DFT results

According to harmonic transition-state theory on RPBE//rev-vdW-DF2, NH<sub>3</sub>* dissociation to NH<sub>2</sub>* + H* on (CH<sub>3</sub>)<sub>3</sub>CN/Mo(321) with 3.0 (CH<sub>3</sub>)<sub>3</sub>CN species/nm² (1.67 nm² surface supercell) (remark: the layer has a lower arrangement that the search missed; counts from the reactant's rearranged layer; the top may be too high, as its layer is in a higher form than the reactant's; the search may have missed a lower arrangement of the layer) has a common logarithm of the rate constant of the back reaction in s⁻¹ per site, at 300 °C and unit coverages of -8.7.

According to RPBE on r²SCAN geometries, La diffusion via vacancies in RuTi (space group Pm-3m) (on the Ti sublattice, in a pair with one Ti vacancy) (remark: the same calculation in r2SCAN missed its lab check; an upper bound) has an activation energy of diffusion at a fixed vacancy concentration of 2.01 eV.

At the r²SCAN level, polar orthorhombic (Pca21) ZrO<sub>2</sub> with Sn on 6.25% of the cation sites (biaxially strained (0%) (001) film, single Zr<sub>30</sub>Sn<sub>2</sub>O<sub>64</sub> SQS, coherent polarization reversal through the tetragonal structure) (remark: not checked against measurements) shows an activation barrier for ferroelectric switching of 42.9 meV per formula unit, an energy of the polarization-reversed state with respect to the starting state, for a fixed dopant arrangement of 1.3 meV per formula unit and a P<sub>s</sub> = ΔP/2 along the c axis of 48.6 μC/cm2.

According to harmonic transition-state theory on rev-vdW-DF2, Si<sub>2</sub>H<sub>6</sub>* → SiH<sub>3</sub>SiH<sub>2</sub>* + H* on Si-terminated tetragonal WSi<sub>2</sub>(112) with 9.6 preadsorbed Si atoms/nm² (1.24 nm² surface supercell) (remark: this method missed its lab check on clean surfaces' barriers; the surface itself rearranges) has a log10(k<sub>f</sub>/s⁻¹) at 200 °C of 9.3, a log10(k<sub>f</sub>/s⁻¹) at 300 °C of 9.7, a log10(k<sub>f</sub>/s⁻¹) at 400 °C of 10.0, a common logarithm of the rate constant of the back reaction in s⁻¹ per site, at 300 °C and unit coverages of 4.1 and a reactive sticking coefficient at 300 °C (log10) of -0.3.

At the r²SCAN level, Ar<sub>i</sub> migration in platinum (Pt) (space group Fm-3m) (stable site: Ar on an Pt site with the Pt kicked out, topmost saddle of the 3D hopping network, Ar next to 4 Pt) (remark: run without spin, though r2SCAN would give the crystal moments) shows a partial charge on argon from Bader analysis of -0.01 e and an Ar Bader volume of 11.8 Å³.

According to PBEsol on rescaled r²SCAN geometries, an additional H atom in a-Cu<sub>60</sub>Zr<sub>40</sub> (one cell, most stable site, distances to neighboring Zr atoms 2.07, 2.12, 2.12 and 2.14 Å, without ZPE correction) (remark: the same calculation in r2SCAN missed its lab check on diffusion barriers; a learned potential made the glass) has an E<sub>sol</sub> (most stable site, per atom, vs. H<sub>2</sub> gas) of -0.98 eV.

According to r²SCAN, an O atom (bonded to 4 Zn at 1.94 to 2.03 Å) (the lower in coupling of 2 such) in indium zinc oxide (amorphous, 1 In per 5 Zn) (pristine, quenched model 5) (remark: such values missed their lab check; a learned potential made the glass) has an electric quadrupole coupling constant C_Q of the O-17 nucleus of -1.78 MHz and a η<sub>Q</sub> of 0.43.

At the rev-vdW-DF2 level, the band of the C-C stretch of CH3 bonded to C (mixed with the N-C stretch of CH2 bonded to C and N; rock of CH3 bonded to C; the lower in wavenumber of 2 such; 3 modes per cell) at the reacting site after the step N-H* + Hf(NEtMe)4 → N-Hf(NEtMe)3* + HNEtMe on AlN(10-10), with one NH2 on each top Al and one H on each top N (0.9 nm² cell) (remark: the product may have lower forms) shows an intensity-weighted band centre (harmonic) of 863 1/cm.